Calculated properties

Formula; Symmetry; Functional; Lowest optical-branch frequency at the BZ center (negative for an imaginary mode) [cm^-1]
MgYSn2; P4/mmm; PET-OMat-S (machine-learned potential); 81.43
orthorhombic chromium monoboride; -; r2SCAN; 287.6